Calculations on lanthanum gold antimonide (LaAuSb₂) (P4/nmm) with MS2 yield an elastic stiffness coefficient c11 of 123 GPa, an elastic stiffness coefficient c12 of 54.9 GPa, an elastic stiffness coefficient c13 of 54.8 GPa, an elastic stiffness coefficient c33 of 89.1 GPa and an elastic stiffness coefficient c66 of 47.8 GPa.

With r2SCAN+rVV10, we obtain for the 197Au Mössbauer effect in cesium gold uranium telluride (CsAuUTe₃) (Cmcm) a QS(Au) of -0.53 mm/s, a principal EFG component Vzz at the Au site of -5.00 ×10²¹ V/m² and an EFG asymmetry (Au) of 0.15.

Calculations on barium yttrium tungsten oxide (Ba₂YWO₆) (P4₂/m) with r2SCAN+U yield a principal EFG component Vzz at the W site of 13.8 ×10²¹ V/m² and an EFG asymmetry (W) of 0.17.

Calculations on rubidium strontium mercury chloride (Rb₃SrHg₂Cl₉) (P-3m1) with r2SCAN+rVV10 yield a modulus of the mercury nuclear quadrupole coupling e²Qq/h of 6.56 MHz and a highest nuclear quadrupole resonance frequency of mercury of 3.28 MHz.

Calculations on intermetallic NiPd₆Cu (P4/mmm) with DFT-r2SCAN yield a formation energy of -0.02 eV/atom.

Calculations on free carriers (electrons) in lanthanum hypophosphite (P-1) with HSE06+SOC yield a Seebeck coefficient (1e+18 cm⁻³ doping, 300 K) of -685 μV K⁻¹, a Seebeck coefficient (1e+19 cm⁻³ doping, 300 K) of -487 μV K⁻¹, a Seebeck coefficient (1e+20 cm⁻³ doping, 300 K) of -294 μV K⁻¹ and a Seebeck coefficient (1e+21 cm⁻³ doping, 300 K) of -111 μV K⁻¹.

Calculations on the 197Au Mössbauer effect in intermetallic ZrAuAl (P-6m2) with DFT-r2SCAN yield a QS(Au) of 3.42 mm/s, a principal EFG component Vzz at the Au site of 32.2 ×10²¹ V/m² and an EFG asymmetry (Au) of 0.00.

Calculations on Dion–Jacobson Nb₃Ba₂CsO₁₀ with r2SCAN+SOC yield an undoped electrical conductivity over relaxation time at 900 K of 8.4e-05 ×10¹⁸ per Ω m s.

Calculations on intermetallic Sc₂Ir₃Al (P6₃/mmc) with DFT-r2SCAN yield a modulus of the iridium nuclear quadrupole coupling e²Qq/h of 629 MHz and a highest nuclear quadrupole resonance frequency of iridium of 354 MHz.

With r2SCAN+SOC, we obtain for strontium palladium titanium oxide (Sr₄PdTi₃O₁₂) (P-1) (remark: The undoped crystal's own electrons and holes change the coefficient by 10 μV/K or more up to 10¹⁹ per cm³ at 900 K, and the second set's often at heavier doping and lower temperature too. Those values hang on the gap, and on giving electrons and holes the same relaxation time. r2SCAN usually makes a gap too narrow) a zero-doping Seebeck coefficient at 600 K in the third most conductive principal direction of 158 μV K⁻¹.

With HSE06+SOC, we obtain for free carriers (electrons) in SnAs₄Te₇ (P-3m1) a Seebeck coefficient (1e+18 cm⁻³ doping, 900 K) of -3 μV K⁻¹, a Seebeck coefficient (1e+19 cm⁻³ doping, 900 K) of -34 μV K⁻¹ and a Seebeck coefficient (1e+20 cm⁻³ doping, 900 K) of -170 μV K⁻¹.

Calculations on La3PtTe2 (I4/mmm) with r2SCAN+rVV10 yield a principal EFG component Vzz at the Pt site of 69.1 ×10²¹ V/m² and an EFG asymmetry (Pt) of 0.00.

Calculations on a monoclinic Cu₂SnS₃ (010)/cubic PbS (110) stack with r2SCAN+rVV10 with HSE06 band edges (remark: this method missed its lab check) yield a conduction band offset of Cu₂SnS₃ with respect to PbS of -0.30 eV.

Calculations on intermetallic LaZrPt (P4/nmm) with DFT-r2SCAN yield a principal EFG component Vzz at the Pt site of 2.13 ×10²¹ V/m² and an EFG asymmetry (Pt) of 0.00.

With r2SCAN with HSE06 band edges, we obtain for interstitial O in WSb2O6 (P-1) (remark: further charges may be stable) a zero-phonon transition energy for electron capture by the q = +2 defect of 1.73 eV, a lattice reorganization energy λ (e⁻ capture, initial q = +2) of 0.92 eV, a mean phonon energy of the q → q − 1 electron-capture transition with q = +2 of 54 meV, a lower bound on the HR factor for electron capture at charge +2 of 16.9, a classical barrier for nonradiative electron capture in the +2 charge state of 0.18 eV and an emission peak energy for radiative electron capture in charge state +2 of 0.82 eV.

With DFT-r2SCAN, we obtain for Cu13Al3 (Amm2) a lowest plasmon energy ħω_pl of 12.34 eV.

With r2SCAN with HSE06 band edges, we obtain for O on F's site in AgSbF6 (Ia-3) (in the growth that favours it most) (remark: further charges may be stable) a defect formation enthalpy with the Fermi energy at midgap of 1.10 eV.

Calculations on HgTl₂GeCl₆ (P-1) with r2SCAN+rVV10 yield a principal EFG component Vzz at the Hg site of 6.30 ×10²¹ V/m², an EFG asymmetry (Hg) of 0.19, a modulus of the mercury nuclear quadrupole coupling e²Qq/h of 59.0 MHz and a highest nuclear quadrupole resonance frequency of mercury of 29.7 MHz.

With DFT-r2SCAN, we obtain for BaAuSn2 (C2/c) a principal EFG component Vzz at the Au site of 10.8 ×10²¹ V/m² and an EFG asymmetry (Au) of 0.54.

With DFT-r2SCAN, we obtain for intermetallic CrRh₅Pd₂ (I4/mmm) a mean spins by Hirshfeld partitioning (Cr) of 2.49 μB.

With DFT-r2SCAN, we obtain for the 193Ir Mössbauer spectrum of TaCrIr2 (I4/mmm) a QS(Ir) of 0.53 mm/s, a principal EFG component Vzz at the Ir site of 3.44 ×10²¹ V/m² and an EFG asymmetry (Ir) of 0.21.

With r2SCAN+rVV10 shifted to the HSE06 gap, we obtain for potassium sodium cerium chloride (KNa₂CeCl₈) (P2/m) an optical constant n at 589 nm of 1.66.

With r2SCAN+SOC, we obtain for 4H-Ge (P63/mmc) (remark: The undoped crystal's own electrons and holes change the coefficient by 10 μV/K or more up to 10¹⁸ per cm³ at 300 K, up to 10¹⁹ at 600 K and up to 10²⁰ at 900 K, and the second set's often at heavier doping and lower temperature too. Those values, of which some even have their sign reversed, hang on the gap, and on giving electrons and holes the same relaxation time. r2SCAN usually makes a gap too narrow. HSE06 gives these bands a gap of 0.53 eV) an intrinsic c-axis thermopower at 600 K of -4 μV K⁻¹.

With r2SCAN+SOC, we obtain for Ni4Rh4Pt (I4/mmm) an orbital moment of Rh for c-axis magnetisation of 0.058 μB, an orbital moment of Pt for c-axis magnetisation of 0.089 μB, an orbital moment μL of Ni for spins parallel to the a axis of 0.047 μB, an orbital moment μL of Rh for spins parallel to the a axis of 0.064 μB and an orbital moment μL of Pt for spins parallel to the a axis of 0.122 μB.

With DFT-r2SCAN, we obtain for Sc3IrIn2Al3 (P-62m) a modulus of the iridium nuclear quadrupole coupling e²Qq/h of 230 MHz and a highest nuclear quadrupole resonance frequency of iridium of 115 MHz.

With DFT-HSE06, we obtain for lithium niobium oxide (Li₂NbO₃) (P-1) a theoretical direct band gap of 0.79 eV.

Calculations on the W_Ta defect in lithium tantalum oxide (Li₇TaO₆) (R3) with r2SCAN with HSE06 band edges yield a zero-phonon line for hole capture in charge state 0 of 4.02 eV.

With HSE06+SOC, we obtain for AuBaTeF (P4/nmm) a S (undoped, 600 K) of -248 μV K⁻¹.

With DFT-r2SCAN, we obtain for the 197Au Mössbauer spectrum of La2Mg4PdAu (Amm2) a QS(Au) of 3.17 mm/s, a principal EFG component Vzz at the Au site of 29.5 ×10²¹ V/m² and an EFG asymmetry (Au) of 0.29.

With r2SCAN with HSE06 band edges, we obtain for the Scᵢ defect in C-type scandium oxide (at the chemical potential limit most favorable to the defect) a ΔEf(q = +1) with the Fermi energy at the VBM of -0.89 eV.

Calculations on intermetallic Fe₃RhIr (Cmcm) with DFT-r2SCAN yield a principal EFG component Vzz at the Ir site of 1.50 ×10²¹ V/m², an EFG asymmetry (Ir) of 0.08, a modulus of the iridium nuclear quadrupole coupling e²Qq/h of 29.5 MHz and a highest nuclear quadrupole resonance frequency of iridium of 14.8 MHz.

Calculations on the 197Au Mössbauer effect in intermetallic Ag₂AuAl (C2/m) with DFT-r2SCAN yield a QS(Au) of -0.90 mm/s, a principal EFG component Vzz at the Au site of -8.46 ×10²¹ V/m² and an EFG asymmetry (Au) of 0.06.